Calculated properties

t-HfO2, W incorporated on the Hf sublattice by DD-RSH-CAM (remark: this charge state isn't settled) => distance from the W atom to its nearest neighbour, O (charge +2) 1.82 Å, displacement of the W atom from the lattice site (charge +2) 0.21 Å, distance from the W atom to its nearest neighbour, O (charge +1) 1.86 Å, displacement of the W atom from the lattice site (charge +1) 0.18 Å, distance from the W atom to its nearest neighbour, O (charge 0) 2.02 Å, displacement of the W atom from the lattice site (charge 0) 0.01 Å
HfZrO4 (P-1), W incorporated on the Hf sublattice, alloy with ordered site occupancies by HSE => distance from the W atom to its nearest neighbour, O (charge -1) 2.04 Å, displacement of the W atom from the lattice site (charge -1) 0.11 Å, distance from the W atom to its nearest neighbour, O (charge -2) 2.11 Å, displacement of the W atom from the lattice site (charge -2) 0.18 Å